DFT results

The reaction Ru(dmpd)2 → C14H21Ru* + H* (by C-H scission; Ru(dmpd)2 = bis(2,4-dimethylpentadienyl)ruthenium) at a full inhibitor layer of acetic acid (bound by AcOH → C2H3O2* + ½ H2; 7.6 per nm²) on pristine Ru(0001) (slab cell with a surface area of 1.57 nm²) was studied in optB88-vdW//r2SCAN+rVV10 (remark: not checked against measurements; from a constrained structure, not a true saddle; the inhibitors move aside, over an unknown barrier), where its energy of the transition state with respect to the separated reactants equals 4.10 eV, its activation barrier from the adsorbed state equals 4.76 eV and its transition-state energy difference between the inhibited and uninhibited surfaces (inhibited − uninhibited, each at its best site) equals 6.70 eV.

Within optB88-vdW//r2SCAN+rVV10, the reaction N-H* + Ru(tmm)(CO)3 → N-Ru(CO)3(tmm·H)* (Ru(tmm)(CO)3 = tricarbonyl(trimethylenemethane)ruthenium) at a full inhibitor layer of benzoic acid (bound by PhCOOH + NH2* → C7H5O2* + NH3; 4.3 per nm²), less one molecule per cell, on amorphous Si3N4 with 4.3 NH2 and 4.3 NH per nm² (1.16 nm² cell) (remark: not checked against measurements; from a constrained structure, not a true saddle; its edge-sharing tetrahedra may be unusually reactive; one patch of a glass that a learned potential made; the slab has a lower form; the true top may be higher) is found to have an energy of the transition state with respect to the separated reactants of 2.04 eV, an activation barrier from the adsorbed state of 2.79 eV and a transition-state energy difference between the inhibited and uninhibited surfaces (inhibited − uninhibited, each at its best site) of 1.91 eV.

The reaction Ru(EtCp)2 → C14H17Ru* + H* (by C-H scission, and then H2O leaves to the gas; Ru(EtCp)2 = bis(ethylcyclopentadienyl)ruthenium) at a full inhibitor layer of aniline (bound by aniline + OH* → C6H6N* + H2O; 4.2 per nm²), less one molecule per cell, on Cu$_{2}$O(100) with 5.6×10¹⁴ cm⁻² bridging OH (copper native oxide model) (slab cell with a surface area of 1.43 nm²) was studied in optB88-vdW//r2SCAN+rVV10 (remark: not checked against measurements; an unconfirmed saddle), where its energy of the transition state with respect to the separated reactants equals 0.50 eV, its activation barrier from the adsorbed state equals 1.50 eV and its transition-state energy difference between the inhibited and uninhibited surfaces (inhibited − uninhibited, each at its best site) equals 0.01 eV.

Within optB88-vdW//r2SCAN+rVV10, the reaction MoCl5 → MoCl4* + Cl* at a full inhibitor layer of butyltrihydroxysilane (bound by Si(nBu)(OH)3 → SiC4H11O3* + ½ H2; 5.6 per nm²), less one molecule per cell, on clean (100)-oriented TiN surface (slab cell with a surface area of 1.78 nm²) (remark: not checked against measurements; an unconfirmed saddle) is found to have an energy of the transition state with respect to the separated reactants of -0.99 eV and a transition-state energy difference between the inhibited and uninhibited surfaces (inhibited − uninhibited, each at its best site) of 4.08 eV.

Within rev-vdW-DF2//r2SCAN+rVV10, the reaction Hf(NEtMe)4 → Hf(NEtMe)3* + NEtMe* (Hf(NEtMe)4 = tetrakis(ethylmethylamido)hafnium) at a full inhibitor layer of trimethoxy(propyl)silane (bound by Si(nPr)(OMe)3 → SiC5H13O2* + CH2O* + ½ H2; 2.0 per nm²) on pristine W(110) (slab cell with a surface area of 1.48 nm²) (remark: not checked against measurements; from a constrained structure, not a true saddle; the inhibitors move aside, over an unknown barrier) is found to have an energy of the transition state with respect to the separated reactants of 3.38 eV, an activation barrier from the adsorbed state of 4.24 eV and a transition-state energy difference between the inhibited and uninhibited surfaces (inhibited − uninhibited, each at its best site) of 6.08 eV.

The reaction O-H* + Ru(EtCp)2 → O-Ru(EtCp)* + EtCpH (Ru(EtCp)2 = bis(ethylcyclopentadienyl)ruthenium) at a full inhibitor layer of bis(dimethylamino)dimethylsilane (bound by SiMe2(NMe2)2 + H* → SiC4H12N* + C2H7N; 1.8 per nm²), less one molecule per cell, on amorphous Al$_{2}$O$_{3}$ with 7.2×10¹⁴ OH/cm² (slab cell with a surface area of 1.11 nm²) was studied in rev-vdW-DF2//r2SCAN+rVV10 (remark: not checked against measurements; an unconfirmed saddle; one patch of a glass that a learned potential made; the slab has a lower form), where its energy of the transition state with respect to the separated reactants equals 0.86 eV, its activation barrier from the adsorbed state equals 1.92 eV and its transition-state energy difference between the inhibited and uninhibited surfaces (inhibited − uninhibited, each at its best site) equals -0.07 eV.

Within r2SCAN+rVV10, the reaction Si-O + NH3 → Si-NH2 + H-O of one molecule with one Si-O bond in organosilica glass (SiCOH) with Si:CH3 = 3:1 (model composition Si$_{30}$C$_{10}$O$_{55}$H$_{30}$) (lowest among the bonds of this kind examined) (remark: barely checked against measurements; the glass is a bond-switching model; probably about 0.2 eV too low, to judge by coupled cluster on molecules) is found to have a barrier height ΔE‡ relative to the infinitely separated molecule and glass of 0.55 eV.

Within PBE0-D3(BJ) on r2SCAN+rVV10 geometries, the reaction Si-O + HCl → Si-Cl + H-O of one molecule with one Si-O bond in Si$_{27}$C$_{18}$O$_{45}$H$_{54}$ model of porous organosilicate glass (SiCOH) with two methyls for every three silicon atoms (lowest among the bonds of this kind examined) (remark: barely checked against measurements; the glass is a bond-switching model; probably about 0.2 eV too low, to judge by coupled cluster on molecules; a higher saddle may lie on the way) is found to have a barrier height ΔE‡ relative to the infinitely separated molecule and glass of 0.85 eV.

The reaction [C5HF6O2]* + HfCp(NMe2)3 → NMe2* + [C5HF6O2]Hf(C5H5)(NMe2)2* (HfCp(NMe2)3 = (cyclopentadienyl)tris(dimethylamido)hafnium) at a full inhibitor layer of hexafluoroacetylacetone (enol) (bound by Hhfac → C5HO2F6* + ½ H2; 2.7 per nm²), less one molecule per cell, on pristine Cu(111) (slab cell with a surface area of 1.48 nm²) was studied in optB88-vdW//r2SCAN+rVV10 (remark: not checked against measurements), where its energy of the transition state with respect to the separated reactants equals 0.33 eV, its activation barrier from the adsorbed state equals 1.76 eV and its reaction energy to the adsorbed products, relative to the separated reactants equals -0.34 eV.

Within PBE0-D3(BJ) on r2SCAN+rVV10 geometries, the reaction Hf-O + H2 → Hf-H + H-O of one molecule with one Hf-O bond in amorphous HfSiO$_{4}$ network (arithmetic mean across 3 typical bonds) (remark: barely checked against measurements; a learned potential made the glass; probably about 0.2 eV too low, to judge by coupled cluster on molecules; the search is unsure in glasses with a metal; at some sites the attacked bond doesn't fully break) is found to have a barrier height ΔE‡ relative to the infinitely separated molecule and glass of 1.77 eV.

Within optB88-vdW//r2SCAN+rVV10, the reaction O-[C6H15Si]* + MoCl5 → O-MoCl4* + [C6H15Si]Cl at a full inhibitor layer of (tert-butyl)(dimethylamino)dimethylsilane (bound by SiMe2(tBu)(NMe2) + H* → SiC6H15* + C2H7N; 2.1 per nm²), less one molecule per cell, on amorphous SiO$_{2}$ with 4.1×10¹⁴ OH/cm² (slab cell with a surface area of 1.45 nm²) (remark: not checked against measurements; one patch of a glass that a learned potential made; the slab has a lower form) is found to have an energy of the transition state with respect to the separated reactants of 0.78 eV, an activation barrier from the adsorbed state of 1.71 eV, a reaction energy to the adsorbed products, relative to the separated reactants of -0.67 eV and a reaction energy from the separated reactants to the separated products of 0.36 eV.

Within rev-vdW-DF2//r2SCAN+rVV10, the reaction HfCpCl3 → Hf(C5H5)Cl2* + Cl* (HfCpCl3 = trichloro(cyclopentadienyl)hafnium) on amorphous Ta$_{2}$O$_{5}$ with 4.7×10¹⁴ OH/cm² (slab cell with a surface area of 1.27 nm²) (remark: r2SCAN+rVV10 missed its lab check on barriers; one patch of a glass that a learned potential made; the saddle may be that of another motion; the slab has a lower form) is found to have an energy of the transition state with respect to the separated reactants of -0.78 eV.

The reaction [C5H13O2Si]* + HfCp(NMe2)3 → NMe2* + [C5H13O2Si]Hf(C5H5)(NMe2)2* (HfCp(NMe2)3 = (cyclopentadienyl)tris(dimethylamido)hafnium) at a full inhibitor layer of trimethoxy(propyl)silane (bound by Si(nPr)(OMe)3 + H* → SiC5H13O2* + CH4O; 2.5 per nm²) on amorphous HfO2 with 6.7 OH per nm² (1.19 nm² cell) was studied in r2SCAN+rVV10 (remark: not checked against measurements; from a constrained structure, not a true saddle; one patch of a glass that a learned potential made), where its energy of the transition state with respect to the separated reactants equals 2.28 eV and its activation barrier from the adsorbed state equals 2.99 eV.

Within rev-vdW-DF2//r2SCAN+rVV10, the reaction MoOF4 → MoOF3* + F* at a full inhibitor layer of bis(dimethylamino)dimethylsilane (bound by SiMe2(NMe2)2 → SiC6H17N2* + ½ H2; 2.0 per nm²), less one molecule per cell, on pristine Mo(110) (slab cell with a surface area of 1.54 nm²) (remark: not checked against measurements) is found to have an energy of the transition state with respect to the separated reactants of -3.81 eV, an activation barrier from the adsorbed state of 0.07 eV and a reaction energy to the adsorbed products, relative to the separated reactants of -4.15 eV.

The reaction Hf(NMe2)4 → C8H23HfN4* + H* (by C-H scission; Hf(NMe2)4 = tetrakis(dimethylamido)hafnium) at a full inhibitor layer of acetylacetone (enol) (bound by Hacac → C5H7O2* + H*; 2.6 per nm²) on bare C54-TiSi2(001) (1.57 nm² cell) was studied in optB88-vdW//r2SCAN+rVV10 (remark: not checked against measurements; the slab has a lower form), where its energy of the transition state with respect to the separated reactants equals 0.90 eV, its activation barrier from the adsorbed state equals 1.66 eV and its transition-state energy difference between the inhibited and uninhibited surfaces (inhibited − uninhibited, each at its best site) equals 3.20 eV.

Within PBE0-D3(BJ) on r2SCAN+rVV10 geometries, the reaction Si-O + H2O → Si-OH + H-O of one molecule with one Si-O bond in phosphosilicate glass with one P to eight Si (modelled as Si32P4O74) (mean over 3 typical bonds) (remark: barely checked against measurements; the glass is a bond-switching model; probably about 0.2 eV too low, to judge by coupled cluster on molecules; at some sites it includes a lasting rearrangement of the glass) is found to have a barrier height ΔE‡ relative to the infinitely separated molecule and glass of 1.52 eV.

Within rev-vdW-DF2 on r2SCAN+rVV10 geometries, the reaction Si-CH3 + H2S → Si-SH + CH4 of one molecule with one Si-CH3 bond in hydrogenated a-SiCN containing 39 atom % H (Si$_{36}$N$_{22}$C$_{28}$H$_{54}$ supercell) (attack on Si bonded to 2 N and 2 C, cleaving one typical 1.86 Å bond to C that carries 3 H and 1 Si, at 110°, 111° and 112° to that bond) (remark: barely checked against measurements; the glass is a bond-switching model; probably about 0.2 eV too low, to judge by coupled cluster on molecules) is found to have a barrier height ΔE‡ relative to the infinitely separated molecule and glass of 2.02 eV and a transition-state energy above the molecule's lowest state beside the bond of 2.20 eV.

Within r2SCAN+rVV10, the reaction Si-N + H2O → Si-OH + H-N of one molecule with one Si-N bond in amorphous SiOCN network in which 11% of the atoms are hydrogen (simulation cell Si$_{40}$O$_{40}$N$_{18}$C$_{10}$H$_{14}$) (local environment of one typical 1.73 Å bond: 2 O, 1 N and 1 C around the attacked Si, 3 Si around the departing N, with angles of 116° and 118° to the bond at the latter) (remark: barely checked against measurements; the glass is a bond-switching model; probably about 0.2 eV too low, to judge by coupled cluster on molecules; the attacked bond doesn't fully break; a higher saddle may lie on the way) is found to have a barrier height ΔE‡ relative to the infinitely separated molecule and glass of 1.52 eV and a transition-state energy above the molecule's lowest state beside the bond of 2.13 eV.

Within rev-vdW-DF2//r2SCAN+rVV10, the reaction [C4H10O3P]H* + MoCl5 → [C4H10O3P]MoCl4* + HCl at a full inhibitor layer of butylphosphonic acid (bound by BuPO3H2 + OH* → PC4H10O3* + H2O; 4.5 per nm²), less one molecule per cell, on hydroxylated m-ZrO$_{2}$(-111) with 4.5 bridging OH/nm² (slab cell with a surface area of 1.33 nm²) (remark: not checked against measurements; an unconfirmed saddle; the reference layer relaxed to a lower form) is found to have an energy of the transition state with respect to the separated reactants of 0.29 eV and an activation barrier from the adsorbed state of 0.91 eV.

Within rev-vdW-DF2 on r2SCAN+rVV10 geometries, the reaction Si-O + NH3 → Si-NH2 + H-O of one molecule with one Si-O bond in amorphous Si$_{2}$N$_{2}$O network (lowest among the bonds of this kind examined) (remark: barely checked against measurements; a learned potential made the glass; probably about 0.2 eV too low, to judge by coupled cluster on molecules; the attacked bond doesn't fully break) is found to have a barrier height ΔE‡ relative to the infinitely separated molecule and glass of 0.29 eV.